Computed values

[r²SCAN+rVV10] Ir(111)-(2×2) with 0.25 ML of O in fcc sites, Al atom (bonded to 3 N, and to O of the surface) of intact adsorbed Al(NMe2)3, adsorbate coverage of 0.98 per nm²: d_Al-N = 1.85 Å, length of the Al-O bond to the substrate = 1.79 Å, z − z(top heavy atom of the adsorbate-free surface) = 1.9 Å